{"formula": "SrRhAs", "sg": "P213", "case": "(001) surface, 9.7 Å film", "xc": "r²SCAN+SOC", "computed band gap [eV]": 0.00}
{"formula": "(112̄0) BaV₂F₆ surface", "sg": "P3̄1m", "case": "5.5-Å-thick slab", "xc": "hybrid DFT (HSE06)", "remark": "not the ground state", "computed band gap [eV]": 2.77}
{"formula": "Ti₂NbFe", "sg": "Cmmm", "xc": "PET-OMat-S (machine-learned potential)", "atomic volume [Å^3/atom]": 15.3}
{"formula": "Cd₃Ga", "sg": "Cmcm", "xc": "DFT (PBEsol)", "ΔEf [eV atom⁻¹]": 0.06}
{"formula": "MgHf2Ni4Al", "sg": "P-3m1", "xc": "N12", "mean density of states in a window of roughly ±0.2 eV centred on EF [states/eV per atom]": 0.621}
{"formula": "Ti4InC2P", "sg": "P-6m2", "xc": "hybrid DFT (HSE06)", "mean density of states in a window of roughly ±0.2 eV centred on EF [states/eV per atom]": 0.383}
{"formula": "(100) VRh surface", "sg": "Cmmm", "case": "17.3-Å-thick slab", "xc": "hybrid DFT (HSE06)", "mean density of states in a window of roughly ±0.2 eV centred on EF [states/eV per atom]": 0.517}
{"formula": "CuGeO₃", "case": "chromium substitutional on copper in a sheet, sublattice concentration 1/6", "xc": "r²SCAN+rVV10", "remark": "doubtful: differences from other cells or methods may come from unequal k-meshes, smearings or other settings", "largest on-site spin moment [μ_B]": 2.513}
{"formula": "HfNH", "sg": "F-43m", "xc": "hybrid DFT (HSE06)", "computed maximum gap around the Fermi energy [eV]": 3.025, "computed energy gap between occupied and unoccupied states [eV]": 3.025}
{"formula": "(110) YNb₂Ru₃ surface", "sg": "P4/mmm", "case": "4.4-Å-thick slab", "xc": "r²SCAN+SOC", "workfunction [eV]": 3.96}
{"formula": "TaAsO₅", "case": "thin film exposing the (100) face, thickness ≈ 10 Å, indices referred to the ordered cell", "xc": "hybrid DFT (HSE06)", "computed band gap [eV]": 3.88}
{"formula": "K2NiF4-type Ca₂SiO₄", "sg": "I4/mmm", "case": "gold substitutional on calcium, sublattice concentration 1/10", "xc": "DFT (PBEsol)", "substitution energy E_sub [eV]": 8.62}